First-principles data

| crystal | space group | case | functional | N(E) within ~0.4 eV of EF [states/eV per atom] |
|---|---|---|---|---|
| orthorhombic Nb2TaSi6 | C222, no. 21 | In_Si center (next to 2 Nb, 9 Si and 3 Ta), sublattice concentration 1/24 | PBEsol | 0.319 |